Q: What does rev-vdW-DF2 give for trigonal TiWS$_{2}$Se$_{2}$ (P3m1)?
A: The cell volume per atom is 20 Å³/atom.

Q: What does PET-OMat-S (machine-learned potential) give for Ba2ZrPbO6 (Fm-3m) (-1.5% biaxial strain in the (111) plane)?
A: The cell volume per atom is 15 Å³/atom.